First-principles data

Cr4CaRbAs4 in P4/mmm was studied in DFT-PBE, where its formation energy equals -0.32 eV per atom.

PdPtSi2 in Pmn2_1 was studied in DFT-PBE (remark: doubtful: it includes the strain energy of another functional's geometry), where its formation energy equals -0.59 eV per atom.

PbHfSrBaO6 in F-43m was studied in DFT-r2SCAN, where its formation energy equals -2.82 eV per atom.

Within DFT-r2SCAN, pyrite-type Bi2Pt is found to have a formation energy of -0.26 eV per atom.

Within DFT-PBE, Mn4FeGe3 in P-31m is found to have a formation energy of -0.10 eV per atom.

Within DFT-PBE, Sc4YN5 in C2/m (remark: doubtful: it includes the strain energy of another functional's geometry) is found to have a formation energy of -2.06 eV per atom.

SnZnO2 in P3m1 was studied in DFT-PBE, where its formation energy equals -1.13 eV per atom.

Hf2ZrSr3O9 in P4/mmm was studied in DFT-PBE (remark: doubtful: it includes the strain energy of another functional's geometry), where its formation energy equals -3.34 eV per atom.